First-principles data

With harmonic transition-state theory on r2SCAN+rVV10//rev-vdW-DF2, we obtain for the elementary step *MoI → *Mo + *I on the Si-terminated tetragonal MoSi2(112) surface (remark: the same calculation in rev-vdW-DF2 missed its lab check on barriers) a log10 of the forward rate constant in s⁻¹ (200 °C) of 3.3, a log10 of the forward rate constant in s⁻¹ (300 °C) of 4.9, a log10 of the forward rate constant in s⁻¹ (400 °C) of 6.0 and a log10 of the backward rate constant in s⁻¹ (300 °C, per site at unit coverages) of 11.5.
With DD-PBE0, we obtain for a single water molecule introduced into a-InGaZnO4 (remaining whole or reacting to form two -OH groups) (at a site beside a void where it rests at charge 0 as two hydroxyls, with O bonded to Ga at 1.96 Å, Zn at 2.12 Å, In at 2.40 Å, and O bonded to Ga at 1.98 Å, Zn at 1.99 Å) (remark: a learned potential made the glass; not checked against measurements, and a related check on crystals missed; one site in one model) an energy as two hydroxyls less that as the whole molecule of -0.47 eV.
With r2SCAN meta-GGA, we obtain for an unsupported nanowire of diameter 0.55 nm with its axis along [110], made of cubic ruthenium monosilicide (RuSi) [Pm-3m] (wire stoichiometry Ru4Si4, 8 atoms in the 1D unit cell) (remark: not checked against measurements; magnetic here, unlike the bulk, perhaps spuriously) an excess energy over the bulk crystal (0 K) of 1.508 eV/atom and an excess energy per nominal surface area (0 K) of 2.70 J/m².
With scalar-relativistic MP2, we obtain for an isolated pair of neutral Cu and Ta atoms (lowest electronic state found, classical scattering by the repulsive part of the potential, by centre-of-mass energy) (remark: not checked against measurements; less sure, as one determinant describes the pair poorly) a momentum-transfer cross section (at 100 eV) of 4.08 Å² and a momentum-transfer cross section (at 300 eV) of 2.68 Å².